Simulation summary

1. gaseous PEt2⁻, singlet, anion of: diethylphosphorus: ωB97X-D3(BJ) P–C distance (center to ligand) 1.881 Å, bond angle ∠(C–P–C) 99 deg
2. gaseous PPhCl2, name: dichloro(phenyl)phosphine: ωB97X-D3(BJ) P–C distance (center to ligand) 1.816 Å, P–Cl distance (center to ligand) 2.056 Å, C–P–Cl angle 100 deg, bond angle ∠(Cl–P–Cl) 100 deg
3. gaseous PMe2F: PBE0-D3(BJ) distance from the central P to the ligand C atom 1.826 Å, distance from the central P to the ligand F atom 1.620 Å, central P atomic charge from intrinsic atomic orbitals 0.91 e, Q_Bader of the central P 1.86 e